With r2SCAN-D4//ωB97X-D3(BJ), we obtain for the gas-phase protolysis Pt(CH3)3Cp + CH3SH → Pt(CH3S)(CH3)2Cp + CH4 (remark: the same calculation in ωB97M-V missed its lab check on activation energies) a H(TS) − H(separated reactants) at 298 K on the singlet (S = 0) surface of 105.9 kJ mol⁻¹.
Calculations on the ligand transfer F* + SiCl4 → Cl* + SiFCl3, which hands Cl to the added Ga atom (originally bonded to 6 F) on GaF3(01-12) plus one GaF3 unit (2.01 nm² cell) with rev-vdW-DF2//r2SCAN+rVV10 (remark: not checked against measurements; the product has a lower form) yield a net reaction energy including product desorption, relative to the separated reactants of -0.56 eV.